First-principles data

post-perovskite CaIrO₃, neutral vacancy on the oxygen sublattice (VO) (4-fold site), 30 atoms per supercell
functional: SCAN
density of states within about 0.4 eV of the Fermi energy: 0.343 states/eV per atom
spin polarisation in the vicinity of the Fermi level: -33.96 %
maximum local spin moment: 0.590 Bohr magnetons